crystal  system  method  remark  result
gaseous GaHI2  name: hydridodiiodogallium  ωB97M-V//ωB97X-D3(BJ)  not checked against measurements  adiabatic ionization energy 9.26 eV; EA_adiab 1.60 eV
gaseous CF2CO  -  ωB97M-V//ωB97X-D3(BJ)  not checked against measurements  adiabatic ionization energy 9.30 eV
gaseous IrI2  name: iridium diiodide  r2SCAN-D4//ωB97X-D3(BJ)  not checked against measurements; a ground state's spin is unsure  adiabatic ionization energy 8.92 eV
gaseous NiF(OH)  name: fluoro(hydroxo)nickel  B2GP-PLYP-D3(BJ)//ωB97X-D3(BJ)  not checked against measurements  adiabatic ionization energy 11.33 eV
gaseous GeH2(OSiMe3)  name: dihydrido(trimethylsiloxo)germanium  ωB97M-V//ωB97X-D3(BJ)  not checked against measurements  adiabatic ionization energy 6.99 eV
gaseous SiHF  name: fluorosilylene  r2SCAN-D4//ωB97X-D3(BJ)  -  adiabatic ionization energy 9.21 eV
gaseous GeF3Cl  name: chlorotrifluorogermane  CCSD(T)//ωB97X-D3(BJ)  not checked against measurements  adiabatic ionization energy 12.71 eV; vertical EA 0.18 eV; EA_adiab 1.50 eV; vertical photodetachment energy of the anion 3.64 eV
gaseous GaH2F  name: fluorodihydridogallium  CCSD(T)//ωB97X-D3(BJ)  not checked against measurements  adiabatic ionisation potential (AIP) for forming the rearranged cation 9.42 eV; EA_adiab 0.45 eV; vertical photodetachment energy of the anion 1.36 eV
gaseous WCp  name: (cyclopentadienyl)tungsten  B2GP-PLYP-D3(BJ)//ωB97X-D3(BJ)  not checked against measurements; a ground state's spin is unsure; a structure keeps a stray imaginary mode; the ion may have a lower form  adiabatic ionization energy 6.30 eV
gaseous TiClBr  name: bromochlorotitanium  ωB97M-V//ωB97X-D3(BJ)  not checked against measurements  adiabatic ionization energy 8.12 eV; vertical EA 1.41 eV
gaseous Sn(allyl)Me2  name: (allyl)dimethyltin  ωB97M-V//ωB97X-D3(BJ)  not checked against measurements  adiabatic ionization energy 6.09 eV
gaseous GeHF  name: fluorogermylene  CCSD(T)//ωB97X-D3(BJ)  not checked against measurements  adiabatic ionization energy 9.81 eV; vertical EA 0.82 eV; EA_adiab 0.91 eV; vertical photodetachment energy of the anion 1.01 eV
gaseous MoCp2Cl  name: chlorobis(cyclopentadienyl)molybdenum  ωB97M-V//ωB97X-D3(BJ)  not checked against measurements; a ground state's spin is unsure  adiabatic ionization energy 6.29 eV
gaseous SF2Cl  name: chlorodifluorosulfur  ωB97M-V//ωB97X-D3(BJ)  -  adiabatic ionization energy 8.05 eV; EA_adiab 3.49 eV
gaseous OsI  name: osmium monoiodide  B2GP-PLYP-D3(BJ)//ωB97X-D3(BJ)  not checked against measurements; includes a large, rough spin-orbit shift  adiabatic ionization energy 8.12 eV; EA_adiab 1.91 eV
gaseous CH3CH2CH2CHOC(O)CH3  -  ωB97M-V//ωB97X-D3(BJ)  not checked against measurements  adiabatic ionization energy 6.42 eV
gaseous ZrCl3I  name: trichloroiodozirconium  CCSD(T)//ωB97X-D3(BJ)  not checked against measurements  adiabatic ionization energy 9.88 eV; EA_adiab 1.71 eV
gaseous AlCl(NH2)2  name: diamidochloroaluminium  r2SCAN-D4//ωB97X-D3(BJ)  not checked against measurements  adiabatic ionization energy 9.09 eV
gaseous SnCl(OH2)  name: aquachlorotin  ωB97M-V//ωB97X-D3(BJ)  not checked against measurements  adiabatic ionization energy 6.28 eV
gaseous GaMe2(tBu)  name: (tert-butyl)dimethylgallium  PBE0-D3(BJ)//ωB97X-D3(BJ)  not checked against measurements  adiabatic ionization energy 7.33 eV
gaseous LaF  name: lanthanum monofluoride  CCSD(T)//ωB97X-D3(BJ)  -  adiabatic ionization energy 5.64 eV
gaseous MoMeF4  name: tetrafluoro(methyl)molybdenum  PBE0-D3(BJ)//ωB97X-D3(BJ)  not checked against measurements; a ground state's spin is unsure  adiabatic ionization energy 9.27 eV
gaseous GeHF3  name: trifluorogermane  PBE0-D3(BJ)//ωB97X-D3(BJ)  not checked against measurements  adiabatic ionization energy 13.03 eV; EA_adiab 0.68 eV; vertical photodetachment energy of the anion 2.96 eV
gaseous RuI3  name: ruthenium triiodide  PBE0-D3(BJ)//ωB97X-D3(BJ)  not checked against measurements; a ground state's spin is unsure  adiabatic ionization energy 8.34 eV
gaseous HfCp  name: (cyclopentadienyl)hafnium  r2SCAN-D4//ωB97X-D3(BJ)  not checked against measurements; a ground state's spin is unsure  adiabatic ionization energy 5.90 eV
gaseous IrCl(PF3)  name: chloro(trifluorophosphine)iridium  B2GP-PLYP-D3(BJ)//ωB97X-D3(BJ)  not checked against measurements  adiabatic ionization energy 8.79 eV; vertical EA 3.29 eV; EA_adiab 3.57 eV; vertical photodetachment energy of the anion 3.84 eV
gaseous LaCl(SH)  name: chloro(sulfanyl)lanthanum  ωB97M-V//ωB97X-D3(BJ)  not checked against measurements  adiabatic ionization energy 5.68 eV
gaseous TeOF3  name: trifluorooxotellurium  CCSD(T)//ωB97X-D3(BJ)  not checked against measurements; a ground state's spin is unsure  adiabatic ionization energy 10.93 eV
gaseous TiF  name: titanium monofluoride  PBE0-D3(BJ)//ωB97X-D3(BJ)  not checked against measurements  adiabatic ionization energy 7.00 eV; vertical EA 0.79 eV; EA_adiab 0.80 eV; vertical photodetachment energy of the anion 0.84 eV
gaseous GaMeBr2  name: dibromo(methyl)gallium  ωB97M-V//ωB97X-D3(BJ)  not checked against measurements  adiabatic ionization energy 9.80 eV; EA_adiab 1.27 eV; vertical photodetachment energy of the anion 2.44 eV
gaseous ZrF3(NCMe)  name: (acetonitrile)trifluorozirconium  ωB97M-V//ωB97X-D3(BJ)  not checked against measurements  adiabatic ionization energy 5.53 eV
gaseous SiF(NHtBu)  name: (tert-butylamido)fluorosilicon  ωB97M-V//ωB97X-D3(BJ)  not checked against measurements  adiabatic ionization energy 8.74 eV